DFT results

Ti_2 cluster adsorbed on Ru(0001) (lowest-energy structure found, unreacted with the surface) was studied in r²SCAN+rVV10 (remark: this method missed its lab check), where its energy gain per atom on clustering of isolated adatoms (positive if clustering is favourable) equals -0.07 eV, its binding energy of one atom to the rest of the adsorbed cluster, relative to an isolated adatom (positive if bound) equals -0.14 eV, its formation energy per metal atom (reference: bulk metal) equals -0.93 eV and its average binding energy per atom of the supported cluster, free-atom reference (positive = bound) equals 5.81 eV.